Q: What does r2SCAN meta-GGA give for Sr2ZnS3 in Pnma (at 300 K)?
A: The lattice thermal conductivity κL in the a direction is 1.6 W/(m K), the lattice thermal conductivity along the b axis is 3.0 W/(m K) and the LTC along the c-axis is 1.5 W/(m K).

Task: estimate the r2SCAN+rVV10 and r2SCAN result for Cs1 Er1 S4 Si1 in P2₁2₁2₁.
Answer: maximum thickness-shear-mode (TSM) coupling coefficient k² 0.0 %, thin-film piezo coefficient e31f (max.) 0.04 C/m2 and highest figure of merit for piezoelectric energy harvesting 0.03 GPa

Task: estimate the r2SCAN+U result for BiCrSnO₆ (bismuth chromium tin oxide) in P4₂nm.
Answer: mean on-site force constant Φii of Bi 449 N/m, mean on-site force constant Φii of Cr 325 N/m, mean on-site force constant Φii of Sn 398 N/m and mean on-site force constant Φii of O 218 N/m

Q: What does r2SCAN+U give for tetragonal Ba₂CoSi₂O₇ (at a temperature of 600 K)?
A: The phonon thermal conductivity is 1.6 W/(m K), the phonon thermal conductivity of the isotopically pure crystal is 1.6 W/(m K), the phonon thermal conductivity κph in grains of size 100 nm is 1.3 W/(m K), the phonon thermal diffusivity is 0.67 mm²/s, the CV per unit volume is 2.43 MJ/(m³ K) and the anharmonic linewidth/frequency (heat-capacity-weighted, %) is 5.0.

Task: estimate the r2SCAN meta-GGA result for Ba1 F1 Ga1 O4 Sr2 in I4/mcm.
Answer: mean on-site force constant Φii of Ba 95 N/m, mean on-site force constant Φii of Sr 134 N/m, mean on-site force constant Φii of Ga 367 N/m, mean on-site force constant Φii of O 155 N/m and mean on-site force constant Φii of F 71 N/m

Q: What does r2SCAN+U give for Bi2 Ge1 Ni1 O6 in R3 (at a temperature of 300 K)?
A: The phonon thermal conductivity is 3.9 W/(m K), the phonon thermal conductivity of the isotopically pure crystal is 3.9 W/(m K), the phonon thermal conductivity κph in grains of size 100 nm is 2.5 W/(m K), the phonon thermal diffusivity is 1.4 mm²/s, the CV per unit volume is 2.78 MJ/(m³ K) and the anharmonic linewidth/frequency (heat-capacity-weighted, %) is 4.1.

Task: estimate the r2SCAN meta-GGA result for Ag1 O13 Sb5 in Cmcm.
Answer: mean on-site force constant Φii of Ag 27 N/m, mean on-site force constant Φii of Sb 573 N/m and mean on-site force constant Φii of O 251 N/m

Task: estimate the r2SCAN+rVV10 result for TiSb3S8 in R-3m (at 600 K).
Answer: v_median of heat carriers along the axis of largest κ 2.6 km/s and median relaxation time of heat-carrying phonons along the highest-κ direction 10 ps

Q: What does HSE06+SOC give for electrons in As1 In1 O3 in R3m?
A: The thermoelectric power at 900 K and a carrier density of 1e+18 cm⁻³ is -539 uV/K, the thermoelectric power at 900 K and a carrier density of 1e+19 cm⁻³ is -342 uV/K and the thermoelectric power at 900 K and a carrier density of 1e+20 cm⁻³ is -159 uV/K.

Q: What does r2SCAN meta-GGA give for MgZn7O8 in Cm (at 300 K)?
A: The lattice thermal conductivity κL in the a direction is 28 W/(m K), the lattice thermal conductivity along the b axis is 26 W/(m K) and the LTC along the c-axis is 28 W/(m K).

Task: estimate the HSE06+SOC result for electrons in LiNbO3-type zinc metagermanate in R3c.
Answer: thermoelectric power at 600 K and a carrier density of 1e+18 cm⁻³ -415 uV/K, thermoelectric power at 600 K and a carrier density of 1e+19 cm⁻³ -224 uV/K and thermoelectric power at 600 K and a carrier density of 1e+20 cm⁻³ -76 uV/K

Q: What does r2SCAN+U give for BaNi2(PO4)2 in R-3 (at 300 K)?
A: The third-order force as a percentage of the second-order force for classical thermal displacements is 14, the four-phonon percentage of the total scattering rate of heat-carrying phonons is 8 and the off-diagonal contribution to lattice thermal conductivity in percent is 5.